Calculated properties

Ge2Si [P3m1], neutral native Si interstitial (Si(i)), 36-atom cell, Si-rich; SCAN (remark: doubtful: it includes the strain energy of another functional's geometry); defect formation energy: 3.72 eV
LiAgAu2I8 [P-1], neutral Au vacancy (site 2 of 2), 24-atom cell, from the pure elements; DFT-r2SCAN (remark: doubtful: it includes the strain energy of another functional's geometry); defect formation energy: 1.28 eV
Sn4S7Se [P1], neutral Se-on-Sn antisite (site 4 of 4), 24-atom cell, from the pure elements; DFT (LDA); defect formation energy: 1.72 eV
HfTa3C4 [R-3m], neutral Hf-on-Ta antisite (HfTa) (site 1 of 2), 32-atom cell, from the pure elements; RPBE (remark: doubtful: it includes the strain energy of another functional's geometry); defect formation energy: -0.69 eV
Li2ZrRh4Bi [R-3m], neutral Li-on-Zr antisite (LiZr), 32-atom cell, from the pure elements; DFT-PBE; defect formation energy: 2.58 eV
MgIr2Si [Fm-3m], neutral Si-on-Ir antisite (SiIr), 32-atom cell, from the pure elements; PET-OMAD-S (machine-learned potential); defect formation energy: 2.21 eV
In2CS [R3m], neutral C monovacancy (VC), 28-atom cell, from the pure elements; SevenNet-0+D3(BJ) (machine-learned potential); defect formation energy: -1.93 eV
Si4Ge3C [P-43m], neutral O interstitial, 32-atom cell, from the pure elements; MACE-MPA-0 (machine-learned potential) (remark: doubtful); defect formation energy: -1.49 eV
TiSnS4 [P3m1], neutral Ti monovacancy (VTi), 24-atom cell, from the pure elements; DFT (LDA); defect formation energy: 7.51 eV
Mo2SSe3 [P-3m1], neutral native S interstitial (S(i)), 36-atom cell, from the pure elements; optB88-vdW (remark: doubtful: it includes the strain energy of another functional's geometry); defect formation energy: 2.15 eV
ZrTi7N4 [Amm2], neutral Ti monovacancy (VTi) (site 2 of 4), 24-atom cell, from the pure elements; DFT-PBEsol (remark: doubtful: it includes the strain energy of another functional's geometry); defect formation energy: 4.10 eV
InGaO3 [Cm], neutral In monovacancy (VIn) (6-fold site), 30-atom cell, from the pure elements; r2SCAN+rVV10 (remark: doubtful: it includes the strain energy of another functional's geometry); defect formation energy: 9.40 eV
SrAg2Si2 [I4/mmm], neutral Si interstitial, 25-atom cell, from the pure elements; MACE-MPA-0 (machine-learned potential); defect formation energy: 2.40 eV
Mg2SnGeO6 [R3], neutral Sn-on-Mg antisite (site 2 of 2), 40-atom cell, from the pure elements; MACE-MPA-0 (machine-learned potential); defect formation energy: 4.23 eV
Co4NiSi10 [P-1], neutral Si monovacancy (VSi) (site 5 of 5), 30-atom cell, from the pure elements; PET-OMat-S (machine-learned potential); defect formation energy: 2.00 eV
BiSbTe3, neutral Te-on-Bi antisite (TeBi) in a sheet, 20-atom cell, from the pure elements; PBE+D3(BJ) (remark: doubtful: it includes the strain energy of another functional's geometry); defect formation energy: 1.27 eV
ScAuGe [P63mc], neutral Sc monovacancy (VSc), 36-atom cell, from the pure elements; PET-OMat-S (machine-learned potential); defect formation energy: 2.27 eV
wulfenite (PbMoO4) [I41/a], neutral Mo interstitial, 24-atom cell, from the pure elements; DFT-r2SCAN; defect formation energy: 2.31 eV
C (carbon) [C2/m], neutral monovacancy (VC) (site 1 of 2), 36-atom cell, from the pure elements; PET-OMat-S (machine-learned potential) (remark: doubtful: it includes the strain energy of another functional's geometry); defect formation energy: 7.40 eV
HfZrMoN3 [P3m1], neutral Zr monovacancy (VZr) (site 1 of 2), 48-atom cell, from the pure elements; optB88-vdW (remark: doubtful: it includes the strain energy of another functional's geometry); defect formation energy: 1.73 eV
TiAl3 (titanium trialuminide) [C2/m], neutral Al monovacancy (VAl) (next to 12 Al), 24-atom cell, Ti-rich; DFT-r2SCAN; defect formation energy: 0.71 eV
rutile-type iridium oxide, neutral Ir monovacancy (VIr), under +0.75% of biaxial strain in the (001) plane, 24-atom cell, O-rich; DFT-PBEsol; defect formation energy: 0.41 eV
ScAlN2 [Pna21], neutral N vacancy (site 2 of 2), 32-atom cell, from the pure elements; DFT-r2SCAN; defect formation energy: 5.17 eV
3R-gallium selenide, neutral Ga monovacancy (VGa) (site 2 of 2), 28-atom cell, Se-rich; PBE+D3 (remark: doubtful: it includes the strain energy of another functional's geometry); defect formation energy: 1.61 eV